Computed values

C6Al2Cl10N2S4 (space group P-1), at 6 GPa | rVV10 (remark: doubtful) | harmonic average of the effective mass of holes over crystal directions 3.356 mₑ
NaGaS2 (space group I-42d) | HSE06 hybrid DFT | calculated min. direct gap 3.844 eV | harmonic average of the effective mass of holes over crystal directions 0.674 mₑ
Ta3VC4 (space group Pm-3m), -0.8% uniaxial strain along [001] | DFT-LDA | density of states within about 0.2 eV of the Fermi energy 0.448 states/eV per atom
Mg3LuTe4 (space group Cmmm) | PBEsol+SOC | calculated E_gap 0.00 eV
Sr2AuAsO6 (space group C2/m), (010) in-plane biaxial strain of +1.5%, no out-of-plane cell relaxation | MACE-MPA-0 (machine-learned potential) | energy difference ΔE with respect to the unstrained lattice 4.328 meV per atom | average in-plane stress (σ_xx + σ_yy)/2 (tensile > 0) 3.234 GPa
Zn3STe2 (space group P3m1), ε_[1-100] = +1%, uniaxial | SevenNet-0+D3(BJ) (machine-learned potential) | V/N 25.3 A^3/atom
CaO (space group P63mc) | r2SCAN meta-GGA | calculated E_gap 3.78 eV; vs measured: CaO (Fm-3m): band gap 6.9 eV (direct, from optical data)
Ba2CaCu2Tl2O8 (space group I4/mmm), at 12 GPa | r2SCAN meta-GGA | calculated E_gap 0.00 eV